wurtzite ZnO (P63mc), Mn on Zn's site, charge +2, spin 3/2, about Cs symmetry, nucleus: O with 1 Mn at 1.77 Å and 3 Zn at 2.13 to 2.14 Å, 1.77 Å from the atom with the most spin
functional: DFT-HSE06
¹⁷O HFC principal value A$_{ii}$ (lowest in magnitude): -7.08 MHz
¹⁷O principal hyperfine coupling constant (middle by magnitude): -11.5 MHz
principal component of A(¹⁷O) with the largest absolute value: 13.1 MHz
core-polarisation term of the isotropic ¹⁷O HFCC: -0.99 MHz

corundum (Al$_2$O$_3$), C-H pair ($\mathrm{C_{Al}}$–$\mathrm{H_{i}}$), charge -1, spin 1/2, about C1 symmetry, nucleus: O with 3 Al at 1.75 to 1.83 Å, 2.31 Å from the atom with the most spin
functional: DFT-HSE06
remark: this charge is never the stable one
¹⁷O HFC principal value A$_{ii}$ (lowest in magnitude): -31.2 MHz
¹⁷O principal hyperfine coupling constant (middle by magnitude): -31.4 MHz
principal component of A(¹⁷O) with the largest absolute value: -62.7 MHz
core-polarisation term of the isotropic ¹⁷O HFCC: 7.71 MHz